First-principles data

Q: What does r2SCAN shifted to the HSE06 gap give for Ra3In2UO9 (space group P-3m1)?
A: The n$_{⊥c}$ (λ = 589 nm) is 2.08 and the refractive index n$_c$ at 589 nm is 2.09.